{"formula": "ordered Mg0.5Cd0.5HfTiO5", "sg": "Cm, No. 8", "xc": "MACE-MPA-0 (machine-learned potential)", "speed of sound (shear waves, polycrystal) [km/s]": 3.093, "Debye temperature derived from elastic moduli [K]": 436.0}